Simulation summary

Zn-alloyed rock-salt CaO containing 2 Zn in place of Ca per 16 formula units, one quasi-random cell, stress-free, space group Fmm2, pseudocubic axes a ≤ b ≤ c by PBEsol on r²SCAN+rVV10 geometries (remark: not checked against measurements) → site-averaged aa component of the Zn Born effective charge tensor 2.35 e, average Born dynamical charge of Zn along b 2.33 e, average c-axis Born charge of zinc 2.33 e, site-averaged aa component of the Ca Born effective charge tensor 2.38 e, average Born dynamical charge of Ca along b 2.38 e, average c-axis Born charge of calcium 2.38 e